When GeHf3O16Zr4 (P-42m) (wavelength: 506) is calculated with HSE06 with independent particles, at 506 nm, the refractive index at 506 nm, if that lies below the direct gap, on HSE06's bands is 2.11 and the birefringence at 506 nm, if that lies below the direct gap, on HSE06's bands is 0.061. We ran DFT-r2SCAN on ScZr2Pd (Cmcm) and found that its spin polarisation of the current, negative for the minority spin is 0.00 %, its lowest plasma frequency of any direction is 2.64 eV, its highest plasma frequency of any direction is 3.15 eV, its resistivity times mean free path is 17.6 10⁻¹⁶ Ω m², its resistivity times mean free path, along the best axis is 13.7 10⁻¹⁶ Ω m² and its resistivity times mean free path, along the worst axis is 22.4 10⁻¹⁶ Ω m². When AsHgP3 (P3m1) is calculated with DFT-r2SCAN, the electronic permittivity by r2SCAN is 12.72. We ran r2SCAN+rVV10 on PtS4Sn (P2/c) and found that its lattice thermal conductivity in its best direction at 300 K by the Boltzmann equation in r2SCAN is 33.50 W/(m K). When GeMn2 (P4/nmm) is calculated with DFT-r2SCAN, the net magnetic moment is 0.00 μB per atom. When Ag4Hf3S8 (P213) is calculated with DFT-r2SCAN, the volume is 21.8 Å³ per atom. When a (310)-oriented surface of In4Se (I4/m) is calculated with r2SCAN+rVV10, the surface energy is 0.31 J/m². We ran r2SCAN+rVV10 on In3Se (R-3m) and found that its shear modulus is 20 GPa and its Young's modulus is 51 GPa.